DFT results

[DFT (PBEsol)] α-cristobalite SiO₂(101) surface with 4.9 single silanol groups per nm², band of the O-H stretch of weakly hydrogen-bonded OH bonded to Si (one mode per cell) at the reacting site after the step O-H* + GaMe3 → O-GaMe2* + CH4, 1.6 nm² cell (remark: such values missed their lab check in r2SCAN+rVV10; the product may have lower forms): harmonic frequency ω = 3380 cm⁻¹